[DFT (r2SCAN)] P42/nmc tetragonal ZrO2, Ba on 3.12% of cation sites, compensating O vacancies on 1.56% of O sites, clamped to the polar phase's (111) plane at -1% biaxial strain, in its own lowest orientation, one quasi-random Zr31BaO63 cell (remark: not checked against measurements): pseudocubic short-axis length = 5.119 Å, intermediate pseudocubic lattice constant = 5.125 Å, max(apc, bpc, cpc) = 5.260 Å
[DFT-LDA] tetragonal (P42/nmc) HfO2 with Sc on 6.25% of the cation sites and compensating vacancies on 1.56% of the O sites, clamped to the polar phase's (111) plane at +2% biaxial strain, in its own lowest orientation, one quasi-random Hf30Sc2O63 cell (remark: not checked against measurements; the tetragonal cell is distorted, and is tetragonal only on average): pseudocubic short-axis length = 5.034 Å, intermediate pseudocubic lattice constant = 5.037 Å, max(apc, bpc, cpc) = 5.135 Å